Measurements on FeLa4Sb2S10 (phase not stated) find an optical gap of 1.0 eV. With r²SCAN+rVV10, we obtain for FeLa4Sb2S10 in Pbcm a computed bandgap energy of 0.33 eV.